bare CoSi2(111), ending in a Si-Co-Si trilayer, ordered monolayer of the phosphonic acid C12H27O3P (R-PO(OH)2 → RPO3H* + ½ H2, R = dodecyl), 4.1 × 10¹⁴ molecules/cm², 2 per cell by optB88-vdW on rev-vdW-DF2 geometries (remark: this kind of calculation missed its lab check; such changes were mostly too negative; noisy by about 0.05 eV; a proton has passed between the heads, so the equation gives their average form; includes a rearrangement of the surface) => ΔΦ -3.07 eV